With PET-OMat-S (machine-learned potential), we obtain for a neutral Hf vacancy (V_Hf) in HfPdGe (P6₃mc) (36-atom cell, from the pure elements) an E_form of 2.60 eV.